- As1 Co1 Ta2 [P21/m]: DFT (r2SCAN) density of states at the Fermi energy 0.45 per eV per atom
- Pb2 Ra1 S3 [Immm]: r2SCAN shifted to the HSE06 gap+SOC long-wavelength refractive index 3.08, optical dielectric constant 9.46, refractive index at 589 nm 3.80, Δn (long-wavelength limit) 0.196, Δn at 589 nm 0.506, photon energy hν at the 1 per micron onset of direct absorption 1.63 eV
- SrCu3Ga [Imma]: DFT (r2SCAN) mean net atomic charge of Sr from Bader analysis 1.39 e, mean net atomic charge of Cu from Bader analysis -0.37 e, mean net atomic charge of Ga from Bader analysis -0.27 e
- B2 Cu3 H3 O15 P3 [Cc]: r2SCAN shifted to the HSE06 gap photon energy hν at the 1 per micron onset of direct absorption 3.77 eV, calculated absorption edge offset above Eg 0.06 eV, photon energy hν at the 10 per micron onset of direct absorption 4.58 eV, α at 589 nm (direct transitions only) 0.00 per μm, ideal solar cell efficiency η (thickness L = 0.5 μm, direct absorption) 0.3 %
- Mg1 Sc2 Zr4 [Cmmm]: DFT (r2SCAN) minimum Mg–Mg interatomic distance 3.11 Å, minimum Sc–Sc interatomic distance 3.11 Å, minimum Zr–Zr interatomic distance 3.11 Å
- Au1 La1 Si1 [P63/mmc]: DFT (r2SCAN) Si 3p orbital occupancy per atom 3.2, normalized first moment of the occupied Si 3p projected density of states about EF -2.45 eV
- Sn6SbAs2Te3 [C2/m], 119Sn Mössbauer spectrum: r2SCAN+rVV10 ⟨δ⟩ relative to CaSnO3 or SnO2 2.93 mm/s
- Mo2 Ni9 Zn1 [P4/mmm]: DFT (r2SCAN) mean Mo Bader volume 12.8 Å3, mean Ni Bader volume 11.2 Å3, mean Zn Bader volume 10.7 Å3
- B1 Ga2 Pt6 [Fm-3m]: DFT (r2SCAN) mean Pt Bader volume 17.2 Å3, mean Ga Bader volume 11.6 Å3, mean B Bader volume 4.5 Å3
- Sc3FeGa3Sn2 [P-62m]: r2SCAN+SOC MAE per unit volume 0.088 MJ/m³, magnetic anisotropy ΔE 0.095 meV per magnetic atom
- Fe1 Pd6 Rh1 [P4/mmm]: DFT (r2SCAN) Vzz at the Fe nucleus -2.44 ×10²¹ V/m², EFG asymmetry parameter η at the Fe site 0.00, Vzz at the Rh nucleus -0.52 ×10²¹ V/m², EFG asymmetry parameter η at the Rh site 0.00
- As1 Ge1 P1 [C2]: r2SCAN+rVV10 size of the As NMR quadrupolar coupling CQ 98.9 MHz, highest-frequency As NQR line 57.1 MHz, Vzz at the P nucleus -7.14 ×10²¹ V/m², EFG asymmetry parameter η at the P site 0.61